At the HISS+SOC level, the (11-20) face of ordered Mg0.5Cd0.5S0.5Te0.5 (space group R3m, no. 160) (4.3 Å thin film) shows an ionization energy of 6.7 eV.
According to SevenNet-l3i5 (machine-learned potential), Mg4Pb4TeS3Se4 (space group P1) has a Hill-averaged shear modulus GH of 21.89 GPa, a VRH Young's modulus of 56.45 GPa, a largest normal-mode wavenumber at the simulation cell's Brillouin-zone center of 250.9 1/cm, a formation energy referenced to the C2/m phases of MgPbSSe and MgPbTeSe of 4.625 meV atom⁻¹, a Poisson's ratio νH in the Hill approximation of 0.289 and a polycrystalline P-wave velocity of 3.499 km s⁻¹.
At the HSE06 level, Ga2MnV3C2 (space group P3m1, no. 156) shows a DOS near EF (about ±0.4 eV) of 0.331 states/eV per atom, a spin polarisation near the Fermi level of -26.77 % and a maximum local spin moment of 3.143 μB.
At the HISS level, neutral interstitial In in InLi2RbCl6 (space group R-3, no. 148) (calculated in a cell of 30 atoms) shows a calculated largest Eg near the Fermi energy of 2.084 eV, a calculated energy separation between the highest filled and lowest empty states of 1.472 eV, a total spin moment ms of the cell of 1 μB and a maximum local spin moment of 0.387 μB.
According to PBEsol, the (100) face of ordered In0.8Al0.2P0.8Sb0.2 (space group I-4m2, no. 119) (8.4 Å thin film) has an ionization energy of 4.6 eV.
According to PBEsol, the (110) face of TlSm (space group Pm-3m, no. 221) (5.5 Å thin film) has a mean nearest-neighbour distance of 3.317 Å, a z_max − z_min of the slab's atomic positions of 2.985 Å and a shortest nearest-neighbor distance of 3.317 Å.
According to r2SCAN, the (101) face of Rh5Ta4Mg (space group P4/mmm, no. 123) (11.4 Å thin film) has a WF of 4.1 eV.
According to PBEsol, ordered CuInSe0.5S1.5 (space group C2, no. 5) has a ΔEf of -0.5 eV atom⁻¹.
According to r²SCAN-L, TaCrAlC (space group P63mc) has a DOS near EF (about ±0.2 eV) of 0.550 states/eV per atom.
At the PBEsol level, BaSbAs (space group P3m1, no. 156) shows a DOS near EF (about ±0.2 eV) of 0.195 states/eV per atom and a Fermi-surface average of vF of 6.081 10⁵ m/s.
According to PET-MAD-S 1.6 (machine-learned potential), OsRuTe2Se2 (space group C2, no. 5) has a volume per atom of 21 Å^3/atom.
According to PET-OMat-S (machine-learned potential), Ni3Fe2Mn (space group Amm2, no. 38) has a bulk modulus of 106 GPa.